single cobalt adatom on the (0001) surface of ruthenium with quarter-monolayer sulfur coverage by DFT-PBEsol (remark: not checked against measurements; the added element's arrangement is assumed) => lowest hopping diffusion barrier 0.407 eV
Ir adatom on W(110) by DFT-PBEsol (remark: the same calculation in r2SCAN+rVV10 missed its lab check on barriers) => lowest hopping diffusion barrier 0.911 eV
a single Cu adatom on Cu(100) with Pt in a quarter of its top layer by DFT-PBEsol (remark: not checked against measurements; the added element's arrangement is assumed) => lowest hopping diffusion barrier 0.624 eV, activation barrier for atomic exchange between the adatom and the surface layer 1.067 eV
a single O adatom on Ta(110) by DFT-PBEsol (remark: the same calculation in r2SCAN+rVV10 missed its lab check on barriers) => lowest hopping diffusion barrier 0.548 eV